LaPuBr6 in R-3 was studied in r²SCAN+rVV10, where its separation of the two highest valence bands in the VBM spin channel equals 0.19 eV and its separation of the valence-band edges of the two spin channels equals 1.59 eV.
OsK2I2Cl4 in #12 was studied in r²SCAN+rVV10, where its separation of the two highest valence bands in the VBM spin channel equals 0.33 eV.